With r²SCAN, we obtain for Ti4CN3 in C2/m (+2.4% biaxial strain in the (001) plane, other dimensions held) a density of states within about 0.2 eV of the Fermi level of 0.373 states/eV per atom.
Calculations on Zn₃SeTe₂ in P3m1 with r²SCAN yield a formation energy of -0.63 eV per atom.